Simulation summary

Ba1 Hf1 O6 Sr1 Zr1 in No. 47, at 10 GPa; PBEsol; lattice constant a 4.069 Å; lattice parameter b 5.757 Å; unit-cell edge length c 5.762 Å; density 7.266 g/cm³; average distance from each atom to its closest neighbor 2.197 Å; shortest Sr–neighbor distance in the first coordination shell 2.858 Å
Ga4 Pb1 Sn3 in No. 121; PBEsol; lattice constant a 7.762 Å; unit-cell edge length c 6.162 Å; density 7.535 g/cm³; average distance from each atom to its closest neighbor 2.828 Å; shortest Sn–neighbor distance in the first coordination shell 2.803 Å; longest Sn bond length in the first coordination shell 3.081 Å
Al1 N4 Sc3 in No. 12; PBEsol; lattice constant a 10.24 Å; lattice parameter b 3.093 Å; unit-cell edge length c 5.374 Å; density 4.312 g/cm³; average distance from each atom to its closest neighbor 2.157 Å; lattice parameter β (conventional cell) 99.55 degrees
GeSb2S2Te2 in I-4m2; PBEsol; lattice constant a 5.806 Å; unit-cell edge length c 10.68 Å; density 5.862 g/cm³; average distance from each atom to its closest neighbor 2.767 Å